r2SCAN+D3(BJ) gives C16H28CuN2O2 (C2/c) a magnetization M of 0.0 μB per atom.